Calculated properties

(110) zinc-blende GaP surface, thickness t = 11.5 Å | r2SCAN | mean distance to the nearest neighbour: 2.337 Å | distance between the film's outermost nuclei: 10.04 Å | shortest distance between two atoms: 2.315 Å
scandium gallium sulfide (ScGaS3) (P3m1, No. 156), sheet, 1 layer thick | PBE+D3(BJ) | mean distance to the nearest neighbour: 2.347 Å | height between the outermost atoms: 6.056 Å | lattice constant a: 3.699 Å
(11-20) ordered Ta0.5Nb0.5C surface (R-3m, No. 166), thickness t = 4.7 Å | r2SCAN | mean distance to the nearest neighbour: 2.169 Å | distance between the film's outermost nuclei: 3.170 Å | shortest distance between two atoms: 2.114 Å
Fe3Ni2 intermetallic (C2/m, No. 12), (100) surface, thickness t = 5.7 Å | PBEsol | mean distance to the nearest neighbour: 2.329 Å | distance between the film's outermost nuclei: 4.324 Å | shortest distance between two atoms: 2.278 Å